Simulation summary

According to DFT-r2SCAN, Al3Cu2PdZrSc2 in Amm2, #38 has a stiffness coefficient c44 of 49.8 GPa, a stiffness coefficient c55 of 79.4 GPa and a stiffness coefficient c66 of 76.9 GPa.
At the DFT-r2SCAN level, CuPt2Mg3 in Cmmm, #65 shows a stiffness coefficient c44 of 80.5 GPa, a stiffness coefficient c55 of 81.5 GPa and a stiffness coefficient c66 of 9.8 GPa.
At the r2SCAN+U level, SnCrLaSrO6 in Pc, #7 shows a stiffness coefficient c46 of 1.1 GPa.
According to r2SCAN+rVV10, AuSeO3 in P-1 has a stiffness coefficient c45 of -4.3 GPa, a stiffness coefficient c46 of -1.5 GPa and a stiffness coefficient c56 of -5.0 GPa.